First-principles data

monoclinic HfO2 (P21/c, #14), C in an interstitial position, net spin 1 μB at charge +3 and 0 μB at charge +2, in a metastable form at charge +2; HISS (remark: one charge is never the lowest (negative U); such barriers missed their lab check, and real ones can be far lower); height of the crossing point above the initial-state minimum in the configuration coordinate diagram, electron capture at q = +3 0.46 eV; Marcus barrier height for electron trapping at the defect with charge +3 0.30 eV
beta-N4Si3, Si self-interstitial, net spin 1 μB at charge +3 and 0 μB at charge +2, in a metastable form at charge +2; HISS (remark: such barriers missed their lab check, and real ones can be far lower); classical activation energy for hole capture at charge +2, from the CC diagram 0.05 eV; Marcus hole-capture barrier, q = +2 0.05 eV